Crystal; Symmetry; Case; Method; Remark; Result
AsTeI; Pnma; -; r2SCAN, of the electrons alone, at long wavelengths; -; "double refraction 1.089; optical refractive index 3.638"
1T-HfS2; P-3m1; -; scattering in proportion to the density of states in r2SCAN with spin-orbit coupling; -; "Seebeck coefficient at 600 K and an electron concentration of 10²¹ cm⁻³ with a scattering rate proportional to the density of states -104 uV/K; Seebeck coefficient α with DOS-proportional scattering at a p-type doping level of 10²¹ cm⁻³ and 600 K 51 uV/K"
Na6Li2Hg intermetallic; P4mm; -; DFT (r2SCAN); -; "energy width of the hyperbolic regime 0.00 eV; chroma √(a*² + b*²) 1; L* value 95; a* (CIE 1976 L*a*b*) 0.00; color coordinate b* 1; minimum plasma frequency over polarization directions 5.27 eV"
AcNi2 intermetallic; P6/mmm; -; DFT (r2SCAN); -; "ρ_calc 9.25 g cm⁻³; energy relative to the most stable decomposition products -18 meV per atom; cohesive energy per atom 4.49 eV/atom; electronic DOS g(EF) 0.37 per eV per atom"
ScPS4; P-1; -; r2SCAN+D4; -; cell volume per atom 22 Å³/atom
barium yttrium indium telluride BaYInTe3; C2/m; -; DFT-PBE; -; total magnetic moment per atom 0.0 μ_B/atom
beryllium tungsten nitride Be3WN4; P63mc; -; DFT (r2SCAN); -; "ρ_calc 6.21 g cm⁻³; energy relative to the most stable decomposition products -11 meV per atom; cohesive energy per atom 5.79 eV/atom"
potassium aluminum fluoride KAlF4; Amm2; -; DFT (r2SCAN); -; "clamped-ion dielectric permittivity ε(∞) 1.87; lowest optical phonon frequency at Γ 106 cm⁻¹; highest optical phonon frequency for q → 0 including the nonanalytic term 791 cm⁻¹; mean wavenumber of the polar vibrational modes 176 cm⁻¹"
YGaAl intermetallic; P-6m2; -; DFT (r2SCAN); -; ρ(300 K) 21 μΩ cm
CaBiO2Br; I4mm; -; hybrid DFT (HSE06); -; calculated lowest direct bandgap 3.48 eV
KI3Cl2; P21/m; -; r2SCAN+rVV10; without LO-TO splitting; highest Γ-point phonon frequency 251 cm⁻¹
Hg3PCl3; P-3m1; -; r2SCAN+rVV10; -; total magnetic moment per atom 0.0 μ_B/atom
sodium indium telluride NaInTe2; I4/mcm; -; r2SCAN, of the electrons alone, at long wavelengths; -; "double refraction 0.489; optical refractive index 2.860"
CdSiP2O8; C2/m; temperature: 300; Boltzmann equation in PET-MAD (on a structure that the potential relaxed and DFT didn't); -; Λ at κ_cum/κL = 0.5 (MLP-based phonon BTE, 300 K) 3.8 nm
InGeBr3; R-3; -; optB86b-vdW; -; cell volume per atom 33 Å³/atom
tin tantalum oxide SnTa2O6; P-31m; -; a calculation of effective masses (r2SCAN on HSE06's structure, without spin-orbit coupling); -; "mh* along the lightest direction 0.54 m_0; hole effective mass in the heaviest direction 0.69 m_0; VB1–VB2 splitting at the VBM 2.42 eV; minimum interband spacing to the next-higher band over near-edge electron states 0.02 eV; smallest energy separation to the next band among states near the valence band maximum 2.32 eV"